Computed values

| compound | space group | case | experiment | theory | result |
|---|---|---|---|---|---|
| tellurium dioxide (TeO$_2$) | No. 43 | (001) plane strained biaxially by +3% | unstrained TeO2 (α (paratellurite), P41212): density = 6 g/cm³ (single crystal) | r2SCAN | b-axis lattice constant 10.70 Å; lattice constant c 4.377 Å; ρ 5.355 g/cm3; avg. NN distance r$_{NN}$ 1.882 Å; minimum first-shell distance around Te 1.882 Å; longest Te–X distance (X = first-shell neighbor) 2.162 Å |
| NS$_2$O | No. 2 | - | - | r²SCAN+D3(BJ) | b-axis lattice constant 7.754 Å; lattice constant c 10.27 Å; ρ 2.123 g/cm3; avg. NN distance r$_{NN}$ 1.535 Å |